Simulation summary

Calculations on the (111) surface of HfNiIr2 [P4/mmm] with the study of adsorption in the RPA (on RPBE's orbitals and structures) yield an E$_{top}$ − E$_{other}$ for CO (RPA, most favorable other site) of -0.03 eV.
With the study of adsorption in the RPA (on RPBE's orbitals and structures), we obtain for intermetallic La$_{3}$Mg$_{3}$Ru$_{2}$ (100) [C2/m] an E$_{top}$ − E$_{other}$ for CO (RPA, most favorable other site) of 0.00 eV.
Calculations on intermetallic WRu$_{7}$ (0001) [P$\bar{6}$m2] with the study of adsorption in the RPA (on RPBE's orbitals and structures) yield an E$_{top}$ − E$_{other}$ for CO (RPA, most favorable other site) of -0.09 eV.
With the study of adsorption in the RPA (on RPBE's orbitals and structures), we obtain for intermetallic LaPt$_{3}$Ga$_{2}$ (10$\bar{1}$1) [P6/mmm] an E$_{top}$ − E$_{other}$ for CO (RPA, most favorable other site) of 0.01 eV.
With the study of adsorption in the RPA (on RPBE's orbitals and structures), we obtain for intermetallic WNi$_{3}$ (001) [Pmmn] (sites: 2) an E$_{top}$ − E$_{other}$ for CO (RPA, most favorable other site) of -0.02 eV.
With the study of adsorption in the RPA (on RPBE's orbitals and structures), we obtain for the (001) surface of Pd2Be [I4/mmm] an E$_{top}$ − E$_{other}$ for CO (RPA, most favorable other site) of -0.04 eV.
Calculations on the (010) facet of yttrium silver selenide Y$_{2}$AgSe [Cmcm] with the study of adsorption in the RPA (on RPBE's orbitals and structures) yield an E$_{top}$ − E$_{other}$ for CO (RPA, most favorable other site) of -0.38 eV.
With the study of adsorption in the RPA (on RPBE's orbitals and structures), we obtain for the (001) facet of samarium iridium silicide Sm$_{3}$Ir$_{4}$Si$_{4}$ [Immm] an E$_{top}$ − E$_{other}$ for CO (RPA, most favorable other site) of 0.19 eV.
With the study of adsorption in the RPA (on RPBE's orbitals and structures), we obtain for the (010) facet of scandium silver selenide Sc$_{2}$AgSe [Cmcm] an E$_{top}$ − E$_{other}$ for CO (RPA, most favorable other site) of -0.49 eV.
Calculations on the (110) surface of Rh2ZnGe [Fm-3m] with the study of adsorption in the RPA (on RPBE's orbitals and structures) yield an E$_{top}$ − E$_{other}$ for CO (RPA, most favorable other site) of -0.29 eV.